Simulation summary

formula & symmetry & theory & result \\
\hline
NpO$_4$Ta & C2/c & r2SCAN & density 10.01 g/cm³; energy above competing phases 6 meV/atom; cohesive energy 7.31 eV/atom \\
HgPbS & P2$_1$/m & r²SCAN+rVV10 & volume 29 Å³/atom \\
B$_{26}$N$_{27}$Pd & P1 & r²SCAN+rVV10 & bulk modulus 135 GPa \\
MgPtO3 & R3c & r2SCAN & volume 10 Å³/atom \\